formula & functional & valence band lineup (SnO$_{2}$ measured from InSb) [eV] & conduction band lineup (SnO$_{2}$ measured from InSb) [eV] \\
\hline
tin dioxide (100)/indium antimonide (110) heterointerface & r2SCAN+rVV10 with HSE06 band edges & -3.10 & -0.335 \\